First-principles data

[ωB97M-V//ωB97X-D3(BJ)] gaseous SiBr3, name: tribromosilyl radical: Br 4p AO contribution to the excess-electron MO (optimized anion) = 44 %, Si 3s AO contribution to the excess-electron MO (optimized anion) = 28 %, Si 3p AO contribution to the excess-electron MO (optimized anion) = 26 %, √⟨r²⟩ of the excess-electron orbital at the anion's equilibrium structure = 2.2 Å
[ωB97M-V//ωB97X-D3(BJ)] gaseous Br2, name: bromine: Br 4p AO contribution to the excess-electron MO (optimized anion) = 98 %, √⟨r²⟩ of the excess-electron orbital at the anion's equilibrium structure = 1.9 Å
[ωB97M-V//ωB97X-D3(BJ)] gaseous GeMeBr3, name: tribromo(methyl)germane: Br 4p AO contribution to the excess-electron MO (optimized anion) = 48 %, Ge 4s AO contribution to the excess-electron MO (optimized anion) = 26 %, Ge 4p AO contribution to the excess-electron MO (optimized anion) = 17 %, C 2p AO contribution to the excess-electron MO (optimized anion) = 4 %, √⟨r²⟩ of the excess-electron orbital at the anion's equilibrium structure = 2.4 Å
[ωB97M-V//ωB97X-D3(BJ)] gaseous GeBr2I, name: dibromoiodogermyl radical: Br 4p AO contribution to the excess-electron MO (optimized anion) = 31 %, I 5p AO contribution to the excess-electron MO (optimized anion) = 28 %, Ge 4s AO contribution to the excess-electron MO (optimized anion) = 20 %, Ge 4p AO contribution to the excess-electron MO (optimized anion) = 20 %, √⟨r²⟩ of the excess-electron orbital at the anion's equilibrium structure = 2.4 Å
[ωB97M-V//ωB97X-D3(BJ)] gaseous GeMe2Br2, name: dibromodimethylgermane: Br 4p AO contribution to the excess-electron MO (optimized anion) = 33 %, Ge 4p AO contribution to the excess-electron MO (optimized anion) = 32 %, Ge 4s AO contribution to the excess-electron MO (optimized anion) = 20 %, C 2p AO contribution to the excess-electron MO (optimized anion) = 7 %, √⟨r²⟩ of the excess-electron orbital at the anion's equilibrium structure = 2.3 Å